DFT results

crystal, system, method, remark, shortest bond length between an H atom of the adsorbate and an Ru atom of the surface [Å]
dicobalt hexacarbonyl tert-butylacetylene adsorbed on bare RuAl(110), "non-dissociative adsorption, θ = 1.00 nm⁻²", r2SCAN+rVV10, "partly dissociated, with a bond stretched by over 18%; at best metastable, as a reacted form is lower in r2SCAN+rVV10", 1.98